Calculated properties

[LDA on r2SCAN+rVV10 geometries] freestanding (001)-oriented monoclinic Hf₀.₅Zr₀.₅O₂ (P21/c) thin film with a thickness of 6 cation layers, Hf/Zr planar ordering, 2×1 surface supercell, bare, 1 Sr_Hf and 1 V_O per 53 Å² cell, dopants in the outermost cation layer at the face that was at the lower vacuum level before doping (remark: not checked against measurements; includes a lasting rearrangement of the host): E_sol (from rock-salt SrO, releasing m-HfO₂) = -1.671 eV per Sr, dopant-induced change in the vacuum energy difference across the slab (surface with higher E_vac before doping minus the opposite surface) = 1.25 eV